* Zr3Nb2CN4 (Cm), Ti substitutional on Nb (next to 3 C and 3 N), 1 out of 6: DFT-HSE06 (remark: doubtful: it includes the strain energy of another functional's geometry) substitution energy E_sub -0.99 eV
* BaIr2In9 (P6/mmm), Cd substitutional on In (10-fold site), 1 out of 18: DFT-r2SCAN substitution energy E_sub 0.08 eV
* Ga4PAs2Sb (Pm), Se substitutional on As (site 1 of 2), 1 out of 8: DFT-PBEsol (remark: doubtful: the k-mesh, or the interpolation on it, may be too coarse) substitution energy E_sub -0.03 eV
* RhClI2, Te substitutional on I in a sheet, 1 out of 16: DFT-r2SCAN substitution energy E_sub 0.66 eV
* ScInAlN3 (P2/m), Pb substitutional on Al, 1 out of 4: optB88-vdW (remark: doubtful: it includes the strain energy of another functional's geometry) substitution energy E_sub 4.98 eV
* Pt5Al3 (Pbam), Ir substitutional on Pt (next to 5 Al and 7 Pt), 1 out of 20: PET-OMat-S (machine-learned potential) substitution energy E_sub 0.58 eV
* Li2Nb2Se3S (P3m1), Ti substitutional on Nb (next to 3 S and 3 Se), 1 out of 8: DFT-PBEsol substitution energy E_sub -0.40 eV
* Cd5HgSe3Te3 (P3m1), S substituting for Se (site 1 of 3), 1 in 9: PET-OMAD-S (machine-learned potential) substitution energy E_sub -0.02 eV
* α-cristobalite germanium(IV) oxide, Co substitutional on Ge, 1 out of 8: SCAN+rVV10 (remark: doubtful: it includes the strain energy of another functional's geometry) substitution energy E_sub 3.42 eV
* NbRhCu4 (F-43m), Mo substitutional on Nb, 1 out of 4: r²SCAN-L substitution energy E_sub 1.38 eV
* chromium antimony triselenide (Pnma), Zn substitutional on Cr, 1 out of 8: r²SCAN+rVV10 (remark: doubtful: it includes the strain energy of another functional's geometry) substitution energy E_sub 1.51 eV
* Y2InN (R-3m), C substitutional on N, 1 out of 7: rev-vdW-DF2 (remark: doubtful: it includes the strain energy of another functional's geometry) substitution energy E_sub 2.62 eV
* Mg4IrPtSn2 (P-6m2), Ni substituting for Ir, 1 in 4: DFT-PBEsol (remark: doubtful) substitution energy E_sub 0.77 eV
* In2Al3P5 (Cm), Cd substituting for Al (site 2 of 3), 1 in 9: DFT-r2SCAN substitution energy E_sub 2.08 eV
* TiNi3Si8 (C2/m), Sb substitutional on Si (site 2 of 4), 1 out of 24: DFT-HSE06 substitution energy E_sub 1.94 eV
* copper(II) aluminate spinel, Sc substitutional on Cu, 1 out of 4: MACE-MPA-0 (machine-learned potential) substitution energy E_sub -7.20 eV
* Sc2Ir3Ga (P-3m1), Sn substituting for Ga, 1 in 6: DFT-PBEsol substitution energy E_sub 0.70 eV
* Sr2Au3Ga4Bi (C222), Cd substitutional on Au (5-fold site), 1 out of 9: DFT-HSE06 substitution energy E_sub 1.00 eV
* Ta2WMo3N4 (P4mm), C substitutional on N (site 2 of 4), 1 out of 16: DFT-PBEsol substitution energy E_sub 1.20 eV
* Ag3Al (C2/m), Cd substitutional on Al, 1 out of 8: DFT-HSE06 (remark: doubtful: it includes the strain energy of another functional's geometry) substitution energy E_sub -0.08 eV
* Co5Ag3 (P1), Au substituting for Ag (next to 6 Ag and 6 Co), 1 in 12: optPBE-vdW (remark: doubtful: it includes the strain energy of another functional's geometry) substitution energy E_sub -0.32 eV
* NiNb2S4Se2, Te substitutional on S (next to 3 Nb) in a sheet, 1 out of 12: DFT-r2SCAN substitution energy E_sub 0.98 eV
* LaNiGe3 (I4mm), Sb substituting for Ge (5-fold site), 1 in 15: optB86b-vdW (remark: doubtful: it includes the strain energy of another functional's geometry) substitution energy E_sub 0.63 eV
* ordered W0.75Mo0.25O3 (Pmm2), vanadium substitutional on W (site 2 of 2), 1 out of 6: PET-OMAD-S (machine-learned potential) substitution energy E_sub 1.38 eV
* Zr4AlN2 (Cmcm), O substitutional on N, 1 out of 8: DFT (LDA) (remark: doubtful: it includes the strain energy of another functional's geometry) substitution energy E_sub -1.39 eV
* C40 chromium disilicide (P6_222), Mo substitutional on Cr, 1 out of 9: DFT-PBEsol substitution energy E_sub -0.07 eV
* VRuFePt (Pmmm), Au substitutional on Pt, 1 out of 8: DFT-r2SCAN (remark: doubtful) substitution energy E_sub 0.94 eV
* zinc-blende ZnSe, Ge substitutional on Zn, 1 out of 16: r²SCAN+D3(BJ) substitution energy E_sub 2.42 eV
* scandium oxide bromide, Lu substitutional on Sc in a sheet, 1 out of 8: DFT-PBEsol substitution energy E_sub -0.05 eV
* cubic barium zirconium oxide (Pm-3m), Cs substitutional on Ba, 1 out of 8: DFT (LDA) (remark: doubtful: it includes the strain energy of another functional's geometry) substitution energy E_sub 4.68 eV
* LaVOSe2 (C2/m), Sn substitutional on vanadium (12-fold site), 1 out of 6: DFT-r2SCAN (remark: doubtful) substitution energy E_sub 2.25 eV
* TaW3Mo4 (Pmmm), Re substituting for W (site 2 of 2), 1 in 12: DFT-PBEsol substitution energy E_sub 0.13 eV